When EuZnIn in Imm2 (under biaxial strain of +1.6% in the (001) plane) is calculated with DFT (PBEsol), the lattice constant a is 4.817 Å, the lattice constant b is 7.618 Å, the lattice constant c is 7.929 Å, the density is 7.583 g/cm³, the mean distance to the nearest neighbour is 2.907 Å and the shortest distance from In to its first shell of neighbours is 2.733 Å. When HfPtS$_4$ in P2/m is calculated with vdW-DF-C09, the hole mass (harmonic mean over directions) is 0.656 m_e. We ran MS1 on KBaAgHfS$_4$ in P$\bar{4}$2c and found that its onset of strong absorption (10 per μm) is 3.225 eV, its reflectance at 589 nm is 18.04 %, its refractive index at 589 nm is 2.471, its extinction coefficient at 589 nm is 0.111, its refractive index at 193 nm is 1.980 and its extinction coefficient at 193 nm is 1.258. When SbGaS$_3$ in R3m is calculated with HSE06+D3, the volume is 22 Å³/atom. When Ti$_2$CuAl$_2$ in R3m (+2% [0001] uniaxial strain) is calculated with EAM (force field), the energy relative to the unstrained cell is 2.034 meV/atom and the uniaxial stress, positive in tension is 1.945 GPa. We ran r2SCAN meta-GGA on PdO$_2$F in C222$_1$ (under biaxial strain of +1.5% in the (010) plane) and found that its longest distance from O to its first shell of neighbours is 1.314 Å and its strain normal to the (010) plane is -0.623 %. When CaSc$_2$FeSe$_6$ in R$\bar{3}$ is calculated with DFT (PBEsol), the density of states within about 0.2 eV of the Fermi level is 0.583 states/eV per atom, the spin polarisation near the Fermi level is -67.09 % and the largest spin moment on one atom is 1.447 μB. When Mn$_6$SiGeC$_2$ in I$\bar{4}$2m (under biaxial strain of +1% in the (001) plane) is calculated with DFT (PBEsol) (remark: doubtful), the volume is 11 Å³/atom. When NbZrInAl in P4mm is calculated with PET-OMAD-S (machine-learned potential), the formation energy is -0.3 eV/atom. When RuIrNi$_3$Al$_5$ in P$\bar{1}$ (P$\bar{1}$ site ordering, fraction of unlike pairs = 33%) is calculated with PET-OMat-S (machine-learned potential), the energy relative to the Cm order is 1.786 meV/atom. We ran DFT (PBEsol) on Hf2ZnNi3Al2 in P3m1 and found that its formation energy is -0.6 eV/atom. When LiAuH$_2$S$_2$ in Pm (pressurized to 12 GPa) is calculated with r2SCAN meta-GGA, the hole mass (harmonic mean over directions) is 0.335 m_e. When Hg$_2$Mg$_3$S$_4$Se in I$\bar{4}$m2 is calculated with r2SCAN meta-GGA, the bulk modulus is 57 GPa. We ran DFT (PBEsol) on Au2ZnIn3 in Pn-3m and found that its lowest optical phonon at the zone centre (negative if imaginary) is 37.11 cm⁻¹. When WMo$_2$Se$_6$ in P$\bar{6}$m2 (under biaxial strain of -3% in the (0001) plane) is calculated with r2SCAN+D3(BJ), the hole mass (harmonic mean over directions) is 0.710 m_e, the energy relative to the unstrained cell is 28.85 meV/atom and the mean in-plane stress, positive in tension is -7.546 GPa. When Fe$_4$CoNi$_2$ in Fmm2 is calculated with DFT (PBEsol), the longest distance from Co to its first shell of neighbours is 2.423 Å. When Ba$_2$IrO$_6$ in Fm$\bar{3}$m is calculated with SCAN (remark: doubtful: it includes the strain energy of another functional's geometry), the formation energy is -1.8 eV/atom. When CaPdAl$_6$ in P4/mmm is calculated with PET-OMAD-S (machine-learned potential), the elastic constant C44 is 45.75 GPa, the Poisson's ratio (Hill average) is 0.275, the longitudinal speed of sound in a polycrystal is 6.095 km/s, the transverse speed of sound in a polycrystal is 3.398 km/s and the elastic Debye temperature is 421.4 K. We ran SG4 on ScAuAl in P-62c (+1.6% biaxial strain in the (10-10) plane) and found that its density of states within about 0.4 eV of the Fermi level is 0.478 states/eV per atom and its mean in-plane stress, positive in tension is 2.809 GPa. When Ag$_2$BrI in P4/mmm (lattice fixed to that of Na$_2$BrI) is calculated with DFT (PBEsol), the mean distance to the nearest neighbour is 3.091 Å and the mean distance from the Ag site to its 6 nearest neighbours is 3.096 Å. We ran r2SCAN meta-GGA on K$_3$ClBr$_2$ in P$\bar{3}$m1 and found that its volume is 34 Å³/atom. When Ca$_4$Zr$_3$TiO$_{12}$ in P4/mmm (pressurized to 2 GPa) is calculated with DFT (PBEsol), the hole mass (harmonic mean over directions) is 1.367 m_e. When MgNi$_2$O$_4$ in Cmcm is calculated with HSE06 hybrid DFT, the calculated band gap is 0.0 eV. When MnWS$_2$Se$_2$ in P$\bar{3}$m1 is calculated with PBEsol+SOC, the density of states within about 0.2 eV of the Fermi level is 0.330 states/eV per atom, the largest spin moment on one atom is 2.778 μB and the largest orbital moment on one atom, in size is 0.006 μB.